Task: estimate the PBEsol ΔSCF on r2SCAN+rVV10 geometries result for a C atom (in C2H8NOSi; bonded to 3 H and N; one of 2 alike) of the adsorbed product of the step O-SiH(NMe2)2* + H2O → O-SiH(NMe2)(OH)* + HNMe2 (earlier: SiH(NMe2)3 binds at O-H and loses NMe2 as HNMe2) on non-crystalline SiO2 carrying 4.1 OH per nm² of surface (coverage 0.69 per nm²) (remark: not checked against measurements; one small patch, and a learned potential made the glass; the surface is metastable, as it has a lower form; the product may have lower forms).
Answer: C 1s XPS chemical shift vs. gas-phase SiH[N(CH3)2]3 (C bonded to 3 H and N) 0.14 eV

Task: estimate the PBEsol ΔSCF on r2SCAN+rVV10 geometries result for a C atom (in C9H17N2Zr; bonded to H, 2 C and Zr; one of 5 alike) of the adsorbed product of the step ZrCp(NMe2)3 → Zr(C5H5)(NMe2)2* + NMe2* on clean (-111) face of HfO2 in the monoclinic phase (coverage 0.76 per nm²) (remark: not checked against measurements; the product may have lower forms).
Answer: core-level C 1s binding-energy shift relative to C bonded to H, 2 C and Zr in gaseous ZrCp(NMe2)3 0.35 eV